Computed values

## triclinic SnSi3 (P1), neutral Sn vacancy (VSn) (site 1 of 2), 32-atom host supercell
hybrid DFT (HSE06) results
calculated occupied-unoccupied gap: 0.000 eV

## SrCuF4 (I4/mcm)
hybrid DFT (HSE06) results
calculated occupied-unoccupied gap: 5.275 eV
maximum local spin moment: 0.824 Bohr magnetons

## triclinic Ga2In2SSe3 (P1), As on the S site (AsS) (site 2 of 2), 1 out of 4
rVV10 results
calculated occupied-unoccupied gap: 0.000 eV

## rhombohedral Hg2Cd2SSe3 (R3m)
DFT (PBEsol) results
calculated occupied-unoccupied gap: 0.000 eV

## tetragonal Hg4SSe2Te (I-42m)
r2SCANh results
calculated occupied-unoccupied gap: 0.000 eV

## Sn3Ge8Si (Cm), As substituting for Ge (site 8 of 8), 1 in 24
hybrid DFT (HSE06) results
calculated occupied-unoccupied gap: 0.000 eV

## stannite CdCu2GeSe4 (I-42m), In on the Cu site (InCu), 1 out of 8
DFT (r2SCAN) results
calculated occupied-unoccupied gap: 0.000 eV

## triclinic VSc2MgO6 (P1), neutral interstitial vanadium, 30-atom host supercell
optPBE-vdW results
calculated occupied-unoccupied gap: 0.042 eV

## rhombohedral TiIn3Sc3Se8 (R-3m), Cd on the In site (CdIn), 1 out of 6
r2SCAN+D3(BJ)-ATM results
calculated occupied-unoccupied gap: 0.000 eV

## Ga4NPAs2 (I-42m)
DFT (PBEsol) results
calculated occupied-unoccupied gap: 0.170 eV

## triclinic In4As3Sb (P1), neutral interstitial O (O_{i}), 32-atom host supercell
MS0 results
remark: doubtful: the k-points may have missed a band edge, or a crossing of bands
calculated occupied-unoccupied gap: 0.060 eV

## rhombohedral Ga8PAs7 (R3), Te on the As site (TeAs) (site 1 of 3), 1 out of 14
hybrid DFT (HSE06) results
calculated occupied-unoccupied gap: 0.000 eV

## monoclinic Al6P3As2Sb (Cm), neutral Al vacancy (VAl) (site 1 of 6), 36-atom host supercell
MS-PBEl results
calculated occupied-unoccupied gap: 0.233 eV

## trigonal Ga3In9SbSe11 (P3), well-separated dopants
HSE06+D3(BJ) results
calculated occupied-unoccupied gap: 0.000 eV

## cubic FeAgRb2F6 (Fm-3m), Hg on the Ag site (HgAg), 1 out of 4
B1WC results
remark: not the ground state
calculated occupied-unoccupied gap: 0.878 eV
maximum local spin moment: 4.251 Bohr magnetons

## BaTl2Cr2O8 (R-3m), neutral Ba interstitial, 26-atom cell
hybrid DFT (HSE06) results
calculated occupied-unoccupied gap: 1.625 eV
total magnetization of the cell: 2 Bohr magnetons
maximum local spin moment: 0.984 Bohr magnetons

## triclinic GaPOS3 (P1), Cl on the O site (ClO), x_Cl = 25%
PBEsol+D3 results
calculated occupied-unoccupied gap: 0.331 eV

## rock-salt GaN (Fm-3m), Ag substituting for Ga, 1 in 16
DFT (PBEsol) results
remark: doubtful: the moment doesn't fit the electron count, so bands are partly filled on this k-mesh
calculated occupied-unoccupied gap: 0.000 eV

## Mg4Ac8Ni4O23N (P4mm)
DFT (r2SCAN) results
remark: doubtful: the cell's symmetry or starting geometry may have kept it from a lower structure
calculated occupied-unoccupied gap: 0.000 eV

## monoclinic TlBC4N4 (C2/c), P on the C site (PC), 1 out of 16
GAM results
calculated occupied-unoccupied gap: 0.943 eV

## orthorhombic Ga6P2As3Sb (Pmm2), neutral interstitial As (As_{i}), 24-atom host supercell
hybrid DFT (HSE06) results
calculated occupied-unoccupied gap: 0.000 eV

## monoclinic Ga3In2As2Sb3 (Cm), N on the As site (NAs) (next to 4 Ga), 1 out of 6
hybrid DFT (HSE06) results
calculated occupied-unoccupied gap: 0.000 eV

## triclinic Bi5SbSe2Te7 (P1), I on the Se site (ISe) (next to 6 Bi), 1 out of 4
SCAN+rVV10 results
calculated occupied-unoccupied gap: 0.000 eV

## trigonal RhNaK2H6 (P-3m1), neutral H vacancy (VH), 30-atom host supercell
GW (G0W0 from r2SCAN) results
calculated occupied-unoccupied gap: 2.603 eV